Computed values

Compound; Symmetry; Case; Method; Remark; Result
intermetallic Sr2Pt4PdGa3; P-4m2; neutral vacancy on the platinum sublattice (V_Pt) (site 3 of 3), 30 atoms per supercell; r2SCAN; -; "mean outward relaxation of the nearest neighbours around the defect -0.227 Å; largest host-atom relaxation distance 0.720 Å"
In2GaN3; C2221; neutral N vacancy (next to 2 Ga and 2 In), 24-atom cell; r2SCAN; -; "mean outward relaxation of the nearest neighbours around the defect 0.028 Å; largest host-atom relaxation distance 0.266 Å"
lead cadmium tin telluride (PbCdSn2Te4); P2/m; neutral vacancy on the cadmium sublattice (V_Cd), 32 atoms per supercell; r2SCAN; -; "mean outward relaxation of the nearest neighbours around the defect 0.082 Å; largest host-atom relaxation distance 0.237 Å"
Ta2W2S7Te; P1; neutral Ta vacancy (4-fold site), 24-atom cell; r2SCAN+D3(BJ); -; "mean outward relaxation of the nearest neighbours around the defect -0.117 Å; largest host-atom relaxation distance 0.240 Å"
gallium aluminum nitride (GaAl7N8); Amm2; neutral vacancy on the aluminum sublattice (V_Al) (site 3 of 5), 48 atoms per supercell; r2SCAN; -; "mean outward relaxation of the nearest neighbours around the defect 0.144 Å; largest host-atom relaxation distance 0.339 Å"
MgZr2Mo; P4/mmm; neutral Mo-on-Mg antisite, 32-atom cell; r2SCAN; -; "mean outward relaxation of the nearest neighbours around the defect -0.058 Å; largest host-atom relaxation distance 0.127 Å"
Cu2MoTe4; I-4; neutral Cu vacancy, 35-atom cell; r2SCAN+rVV10; -; "mean outward relaxation of the nearest neighbours around the defect -0.054 Å; largest host-atom relaxation distance 0.107 Å"
MgPd5Bi; P4/mmm; neutral Pd vacancy (10-fold site), 28-atom cell; r2SCAN; -; "mean outward relaxation of the nearest neighbours around the defect -0.034 Å; largest host-atom relaxation distance 0.063 Å"
iridium copper boride (IrCuB); Fdd2; neutral iridium-on-boron antisite defect (Ir_B), 24 atoms per supercell; PBEsol; -; "mean outward relaxation of the nearest neighbours around the defect 0.249 Å; largest host-atom relaxation distance 1.085 Å"
barium strontium scandium oxide (BaSr2Sc2O6); I4/mmm; neutral scandium-on-strontium antisite defect (Sc_Sr), 33 atoms per supercell; r2SCAN; doubtful: the result may have an error that comes from the set-up or the analysis; mean outward relaxation of the nearest neighbours around the defect -0.086 Å
NbW2S4Te2; P1; neutral Te vacancy (site 2 of 2), 36-atom cell; r2SCAN+rVV10; -; "mean outward relaxation of the nearest neighbours around the defect -0.117 Å; largest host-atom relaxation distance 0.251 Å"
francium nickel bromide (FrNiBr3); P63/mmc; neutral vacancy on the bromine sublattice (V_Br), 30 atoms per supercell; r2SCAN; -; "mean outward relaxation of the nearest neighbours around the defect 0.173 Å; largest host-atom relaxation distance 0.195 Å"
Ba2LuSbO6; Fm-3m; neutral Sb vacancy, 40-atom cell; r2SCAN; -; "mean outward relaxation of the nearest neighbours around the defect 0.152 Å; largest host-atom relaxation distance 0.152 Å"
titanium hafnium niobium oxide (TiHf2NbO8); Cmm2; neutral niobium-on-hafnium antisite defect (Nb_Hf) (site 1 of 2), 24 atoms per supercell; r2SCAN; -; "mean outward relaxation of the nearest neighbours around the defect 0.008 Å; largest host-atom relaxation distance 0.152 Å"
CrGa3; P42/mnm; neutral Cr vacancy, 32-atom cell; r2SCAN; -; "mean outward relaxation of the nearest neighbours around the defect -0.047 Å; largest host-atom relaxation distance 0.186 Å"
yttrium manganese silicide (YMn2Si); R3m; neutral vacancy on the silicon sublattice (V_Si), 32 atoms per supercell; PBEsol; -; "mean outward relaxation of the nearest neighbours around the defect -0.040 Å; largest host-atom relaxation distance 0.056 Å"
intermetallic CaPd6Cu6; C2/m; neutral vacancy on the copper sublattice (V_Cu) (site 1 of 2), 26 atoms per supercell; r2SCAN; -; "mean outward relaxation of the nearest neighbours around the defect -0.011 Å; largest host-atom relaxation distance 0.054 Å"
Hf2Zr4CN5; Pmmm; neutral Zr vacancy (site 1 of 3), 48-atom cell; r2SCAN; -; "mean outward relaxation of the nearest neighbours around the defect 0.080 Å; largest host-atom relaxation distance 0.097 Å"
In4Ga2P5As; Cm; neutral In vacancy (site 1 of 4), 36-atom cell; r2SCAN; -; "mean outward relaxation of the nearest neighbours around the defect -0.161 Å; largest host-atom relaxation distance 0.457 Å"
intermetallic ZrTi3Zn8; P3m1; neutral vacancy on the zinc sublattice (V_Zn) (site 1 of 4), 36 atoms per supercell; r2SCAN; -; "mean outward relaxation of the nearest neighbours around the defect -0.101 Å; largest host-atom relaxation distance 0.104 Å"
cubic Mn7CdO12; -; neutral vacancy on the manganese sublattice (V_Mn) (6-fold site), 40 atoms per supercell; r2SCAN; -; "mean outward relaxation of the nearest neighbours around the defect 0.141 Å; largest host-atom relaxation distance 0.692 Å"
intermetallic Ta2Pt9Ni; P4/mmm; neutral vacancy on the platinum sublattice (V_Pt) (site 4 of 4), 24 atoms per supercell; r2SCAN; -; "mean outward relaxation of the nearest neighbours around the defect -0.054 Å; largest host-atom relaxation distance 0.148 Å"
intermetallic TaNb3Mo4; Pmmm; neutral vacancy on the molybdenum sublattice (V_Mo) (next to 4 Nb and 4 Ta), 32 atoms per supercell; r2SCAN; -; "mean outward relaxation of the nearest neighbours around the defect -0.040 Å; largest host-atom relaxation distance 0.046 Å"
rhodium zinc boride (Rh2ZnB); P21/m; neutral vacancy on the zinc sublattice (V_Zn), 32 atoms per supercell; r2SCAN; -; "mean outward relaxation of the nearest neighbours around the defect -0.019 Å; largest host-atom relaxation distance 0.056 Å"
Pb4Cd2Se3Te3; Cm; neutral vacancy on the tellurium sublattice (V_Te) (site 3 of 3), 36 atoms per supercell; r2SCAN; -; "mean outward relaxation of the nearest neighbours around the defect -0.131 Å; largest host-atom relaxation distance 0.443 Å"
strontium calcium tin oxide (SrCa3Sn4O12); Pm; neutral vacancy on the oxygen sublattice (V_O) (site 3 of 8), 40 atoms per supercell; HSE06; doubtful: the result may have an error that comes from the set-up or the analysis; mean outward relaxation of the nearest neighbours around the defect -0.014 Å
rubidium lithium cadmium oxide (RbLiCd3O4); Cm; neutral lithium-on-cadmium antisite defect (Li_Cd) (site 3 of 3), 27 atoms per supercell; r2SCAN; -; "mean outward relaxation of the nearest neighbours around the defect -0.050 Å; largest host-atom relaxation distance 0.252 Å"
Ga2Al4N3P3; Cm; neutral P-on-Ga antisite (4-fold site), 24-atom cell; r2SCAN; doubtful: the result may have an error that comes from the set-up or the analysis; mean outward relaxation of the nearest neighbours around the defect 0.304 Å
Hf2Nb2CN3; P4/mmm; neutral vacancy on the hafnium sublattice (V_Hf) (next to 2 C and 4 N), 32 atoms per supercell; r2SCAN; -; "mean outward relaxation of the nearest neighbours around the defect 0.010 Å; largest host-atom relaxation distance 0.153 Å"
hafnium vanadium carbide (Hf6VC7); C2/m; neutral vacancy on the carbon sublattice (v_C) (site 2 of 4), 42 atoms per supercell; r2SCAN; -; "mean outward relaxation of the nearest neighbours around the defect 0.098 Å; largest host-atom relaxation distance 0.103 Å"
hafnium tantalum tin sulfide (HfTaSnS6); P3m1; neutral vacancy on the sulfur sublattice (V_S) (site 5 of 6), 36 atoms per supercell; r2SCAN+D3(BJ); -; "mean outward relaxation of the nearest neighbours around the defect 0.382 Å; largest host-atom relaxation distance 0.423 Å"
intermetallic HfRhPtZn; I-4m2; neutral vacancy on the zinc sublattice (V_Zn), 32 atoms per supercell; r2SCAN; -; "mean outward relaxation of the nearest neighbours around the defect -0.027 Å; largest host-atom relaxation distance 0.124 Å"